r²SCAN with the RPA's correction predicts that tetragonal Ir2Hf2La (I4/mmm, no. 139) has a RPA-corrected average energy of a set of vacancies of 3.12 eV.

r²SCAN with the RPA's correction gives tetragonal MnZrGe (P4/nmm, no. 129) a RPA-corrected average energy of a set of vacancies of 2.43 eV.

r²SCAN with the RPA's correction predicts that hexagonal Au5Sr (P6/mmm, no. 191) has a RPA-corrected average energy of a set of vacancies of 0.76 eV.

r²SCAN with the RPA's correction predicts that tetragonal Au3Hf (I4/mmm, no. 139) has a RPA-corrected average energy of a set of vacancies of 1.32 eV.

r²SCAN with the RPA's correction predicts that LiAu3 (I4/mmm) has a RPA-corrected average energy of a set of vacancies of 0.90 eV.

r²SCAN with the RPA's correction predicts that tetragonal Pt5ScGe (P4/mmm, no. 123) has a RPA-corrected average energy of a set of vacancies of 1.78 eV.

r²SCAN with the RPA's correction gives L12 Pt3Mg a RPA-corrected average energy of a set of vacancies of 1.71 eV.

r²SCAN with the RPA's correction gives Heusler AlPt2Sc a RPA-corrected average energy of a set of vacancies of 0.84 eV.